Task: estimate the PBEsol result for beta-lithium orthotantalate ([001] axis strained uniaxially by +2%).
Answer: energy relative to the unstrained structure 1.584 meV atom⁻¹ and uniaxial stress (tension positive) 2.872 GPa

Task: estimate the rVV10 result for Sn2H2Cl4 (P21/c) ((001)-plane biaxial strain: +1%).
Answer: energy relative to the unstrained structure 0.218 meV atom⁻¹ and average in-plane stress (tensile positive) 0.144 GPa

Q: What does r2SCAN give for Sr4Sn3O10 (I4/mmm) (+2.4% equibiaxial strain in (100), other strain components zero) (remark: doubtful: two programs disagree under PBEsol)?
A: The energy relative to the unstrained structure is 16.11 meV atom⁻¹.

Q: What does PET-MAD-S 1.6 (machine-learned potential) give for Hf2ScN (P63/mmc) ((10-10)-plane biaxial strain: -1.5%)?
A: The energy relative to the unstrained structure is 6.672 meV atom⁻¹ and the average in-plane stress (tensile positive) is -4.086 GPa.

Q: What does CHGNet 0.3.0 (machine-learned potential) give for Pd2In3 (P-3m1) (+2.4% equibiaxial strain in (0001), other strain components zero)?
A: The energy relative to the unstrained structure is 9.451 meV atom⁻¹ and the average in-plane stress (tensile positive) is 2.730 GPa.

Q: What does PET-OMat-S (machine-learned potential) give for a two-dimensional crystal of ScAlCl6 (in-plane εxx = εyy = +1.5%)?
A: The energy relative to the unstrained structure is 2.339 meV atom⁻¹ and the average in-plane stress (tensile positive) is 0.573 N/m.

Q: What does r2SCAN give for Ba4Hf3S10 (I4/mmm) (+2.4% [100]/[001] shear strain)?
A: The energy relative to the unstrained structure is 1.343 meV atom⁻¹ and the shear stress is 0.692 GPa.

Q: What does r2SCAN give for NbWMn4 (P-3m1) (+3% equibiaxial strain in (0001), other strain components zero)?
A: The energy relative to the unstrained structure is 43.03 meV atom⁻¹ and the average in-plane stress (tensile positive) is 17.16 GPa.

Q: What does SevenNet-l3i5 (machine-learned potential) give for CuSnSb2 (I-42d) (+1.5% equibiaxial strain in (001), other strain components zero)?
A: The energy relative to the unstrained structure is 4.036 meV atom⁻¹ and the average in-plane stress (tensile positive) is 1.374 GPa.

Q: What does vdW-DF-C09 give for cubic CsPbCl3 (Pm-3m) (-1% biaxial strain in the (001) plane)?
A: The energy relative to the unstrained structure is 1.642 meV atom⁻¹ and the average in-plane stress (tensile positive) is -0.779 GPa.

Q: What does PET-MAD-S 1.6 (machine-learned potential) give for MgInSnSb (P4mm) ([001] axis strained uniaxially by -1.5%)?
A: The energy relative to the unstrained structure is 0.842 meV atom⁻¹ and the uniaxial stress (tension positive) is -0.530 GPa.

Q: What does MACE-MPA-0 (machine-learned potential) give for In5Sn2 (C2/m) ([100] axis strained uniaxially by +1.5%)?
A: The energy relative to the unstrained structure is 0.133 meV atom⁻¹ and the uniaxial stress (tension positive) is 0.088 GPa.